Simulation summary

trigonal CuScSeS [P3m1, trigonal] / r2SCAN / volume 19.2 Å³/atom